Compound, System, Method, Remark, E_rel of the initial state (ref. charge-neutral passivated site alone and free HCl) [eV], Relative energy of the transition structure (zero: neutral passivated defect alone + gaseous HCl) [eV], FS energy vs. lone neutral passivated center and HCl(g) [eV], Reaction energy at infinite separation of reactants and products [eV]
"threefold-coordinated Si with two C and one N neighbours and an unpaired dangling bond, near the nitrided SiO2/4H-SiC(11-20) interface", "0.6 Å into the 4H-SiC from interface 1, total charge 0, reaction: Si-H + HCl → Si-Cl + H2", r2SCAN+rVV10, one path at one site in one model; not checked against measurements, 1.03, 1.63, -0.03, -0.85